DFT results

r2SCAN run on Mn1 Pd1 Zn2 in Fm-3m finished: formation energy from the elements = -0.35 eV per atom
r2SCAN run on Ag2MgF4 in I4/mmm finished: formation energy from the elements = -2.28 eV per atom
r²SCAN+rVV10 run on Li3 Pa3 Se8 in R-3m finished: formation energy from the elements = -1.50 eV per atom
r2SCAN run on Mn5 Ta4 V1 in P4/mmm finished: formation energy from the elements = -0.11 eV per atom
r2SCAN run on Ca1 La2 Pt1 Sr1 in P4/mmm finished: formation energy from the elements = -0.48 eV per atom
r2SCAN run on Ni1 Zr3 in Pnma finished: formation energy from the elements = -0.20 eV per atom
r2SCAN run on B2 Mg1 O6 Ra2 in R-3m finished: formation energy from the elements = -2.93 eV per atom
r2SCAN run on Al2 Ca1 Cu2 in I4/mmm finished: formation energy from the elements = -0.29 eV per atom
r2SCAN run on Hf1 Ni9 Y2 in R-3m finished: formation energy from the elements = -0.33 eV per atom
r2SCAN run on Ti2CrNiIr2Al2 in P-4m2 finished: formation energy from the elements = -0.81 eV per atom
r2SCAN run on Au8 Cu1 in I4/mmm finished: formation energy from the elements = -0.01 eV per atom
r2SCAN run on K3Tl3ZnF8 in R-3m finished: formation energy from the elements = -2.42 eV per atom